Calculated properties

CsRhS2 in R3m, No. 160; PBEsol; bulk modulus B: 71 GPa
C6H11NO5 in P1, at 2 GPa; DD-PBE0; calculated minimum vertical band gap: 8.820 eV
BaBiO6Pt in P-31m, No. 162; TM (remark: doubtful: it includes the strain energy of another functional's geometry); energy relative to the ordered P312 structure: 18.14 meV/atom
Co10CuPd in Cm; PBEsol; net spin moment: 1.3 μB/atom